Within DD-RSH-CAM, an Ir dopant on an Al site (Ir_Al) in ordered Sc0.125Al0.875N [Cm] (chemically ordered alloy, 2a site, 4 N neighbors, mean bond length 1.91 Å) is found to have a nearest-neighbour Ir–N distance, charge state 0 of 2.01 angstrom, a displacement of Ir from the lattice site in charge state 0 of 0.42 angstrom, a nearest-neighbour Ir–N distance, charge state -1 of 2.14 angstrom, a displacement of Ir from the lattice site in charge state -1 of 0.18 angstrom, a nearest-neighbour Ir–N distance, charge state -2 of 2.07 angstrom and a displacement of Ir from the lattice site in charge state -2 of 0.44 angstrom.